[HSE06] Pt3GeS4 [Pmm2]: computed band gap = 0.00 eV
[HSE06] InPbSb [P63mc], -1.5% biaxial strain in the (0001) plane: computed band gap = 0.00 eV
[PBEsol] MgBeZn4S6 [Cm], +2% uniaxial strain along [100], other dimensions held: computed band gap = 2.54 eV
[HSE06+D3(BJ)] CdI2-type ZrTe2, ε = +2% along [11-20], all other strain components zero: computed band gap = 0.00 eV
[M05] Li2CdSiSe4 [I-42m]: computed band gap = 3.88 eV
[optPBE-vdW] IrNiZn6 [Pmm2]: computed band gap = 0.00 eV
[WC] Sn3Ge12Pb [P3m1], +1% [11-20] uniaxial strain: computed band gap = 0.00 eV
[CAM-B3LYP] CsMg4SbAs2 [P4/mmm]: computed band gap = 4.20 eV
[r2SCAN+SOC] RbNaPo [P4/nmm]: computed band gap = 1.18 eV
[N12] Cd2OSe [I-42d], external pressure of 4 GPa (remark: doubtful: the gap is so narrow that the bands may be crossed or inverted): computed band gap = 0.08 eV
[HSE12] LuScNi2Ga4 [Amm2]: computed band gap = 0.00 eV
[r2SCAN] KGeO2H [Cmcm]: computed band gap = 2.72 eV
[evGW0@r2SCAN] C15H26O3S [P1], at 1 GPa (remark: doubtful: the cell may not be fully relaxed): computed band gap = 7.29 eV
[HSE06] Si2CSn [Pmm2]: computed band gap = 0.00 eV
[HSE06@PBE] Pb2ZrSnO6 [Pm]: computed band gap = 3.66 eV
[HSE12s] Ba2PdAu3Ga4 [P-4m2]: computed band gap = 0.00 eV